compound	space group	case	functional	remark	result
ordered Hf0.5Zr0.5Se1.5Te0.5	P3m1	-	rVV10	-	density of states N(E) averaged over approximately E_F ± 0.2 eV 0.198 states/eV per atom
Al3NPAs	P3m1	-	HSE06	doubtful: the gap is so narrow that the bands may be inverted	harmonic average of the effective mass of holes over crystal directions 0.278 m₀
Re2CoSn3	Cmmm	on the lattice of Mn2CoSn3	r2SCAN	-	magnetic moment 0.35 μ_B/atom
ordered Ga0.5Al0.5Sb	Pmm2	-	vdW-DF2	doubtful: it includes the strain energy of another functional's geometry	formation energy from the elements -0.19 eV per atom
TiMoNiAl	F-43m	-	SCAN	-	volume per atom 13.8 Å³ per atom
CaMgRb2I6	Pm	-	rVV10	-	Debye characteristic temperature from elastic data 122.9 K
TiHfSb	I4/mmm	-	PET-MAD-S 1.6 (machine-learned potential)	-	C44 31.97 GPa; VRH Poisson's ratio 0.316; longitudinal sound velocity v_l (polycrystalline) 4.000 km s⁻¹; polycrystalline transverse sound velocity 2.074 km s⁻¹; Debye characteristic temperature from elastic data 251.1 K
ZrVNi2Ge4	P4mm	-	PBEsol	-	magnetic moment 0.09 μ_B/atom